r2SCAN gives the (100) cubic SiP$_{2}$ surface (outermost layer P, subsurface Si) an outward shift δz of outer P atoms with respect to mid-slab of 0.14 Å. r2SCAN+rVV10 with HSE06 band edges predicts that C at the Sb position in ordered In$_{0.2}$Al$_{0.8}$Sb (Imm2) (site 4d at 0 0.3 0.25, in the growth that favours it most) has a ΔH$_{f}$ (E$_{F}$ = E$_{VBM}$ + E$_{g}$/2) of 1.44 eV. r2SCAN+U gives the (001) Sr$_{4}$ScMoO$_{8}$ surface (P2/m) (outermost layer 2 O, subsurface 2 Sr) an E − E$_{VBM}$ of occupied surface states of 0.50 eV and a mean in-plane tensile surface stress of 0.2 N/m. r2SCAN predicts that migration of the Cl interstitial in BN (P6$_{3}$/mmc) (hexagonal, q = -1) has a migration energy in the (0 0 1) plane of 0.24 eV. r2SCAN+rVV10 predicts that the (100) SiSeS surface (P2$_{1}$/c) (outermost layer Se, subsurface S) has an outward shift δz of outer Se atoms with respect to mid-slab of 0.03 Å. r2SCAN gives the (101) surface of Hf3TiSb2 (Immm) (ending in half a plane of Hf over Sb) a magnetic moment within the atomic spheres of the uppermost Ti atoms of 1.01 Bohr magnetons. r2SCAN with HSE06 band edges predicts that the F vacancy in BaSr$_{2}$F$_{6}$ (I4/mmm) (site 4d at 0 0.5 0.25) (remark: further charges may be stable) has an emission linewidth at room temperature for hole capture by the 0 charge state of 0.73 eV. HSE06 gives the (100) Ba$_{3}$Ti$_{2}$O$_{7}$ surface (I4/mmm) (outermost layer Ba$_{3}$Ti$_{2}$O$_{7}$, subsurface Ba$_{3}$Ti$_{2}$O$_{7}$, from the bulk band edges) an E$_{vac}$ − E$_{VBM}$ of 5.28 eV. r2SCAN+rVV10 with HSE06 band edges gives the vacancy in trigonal Se (remark: From another starting structure this defect rearranged the whole cell, so a lower form exists, its energies are upper limits, and its levels may be wrong) an emission linewidth at room temperature for hole capture by the -2 charge state of 0.33 eV. r2SCAN gives the (110) Ag$_{2}$CdSiSeS$_{3}$ surface (Cm) (outermost layer a half layer of Se, subsurface Ag, from the bulk band edges) an E$_{vac}$ − E$_{VBM}$ of 6.19 eV. r2SCAN with HSE06 band edges gives a Be-on-Si antisite in Na$_{2}$BeSiO$_{4}$ (P2$_{1}$/c) (in the growth that favours it most) (remark: further charges may be stable) a defect formation energy at the valence band maximum (q = 0) of 3.14 eV, a defect formation energy at the valence band maximum (q = -1) of 5.11 eV and a defect formation energy at the valence band maximum (q = -2) of 8.41 eV. r2SCAN gives the neutral Rh vacancy in GdFeO3-type BiRhO$_{3}$ (Rh-rich) a defect formation energy without geometry optimisation of 3.42 eV.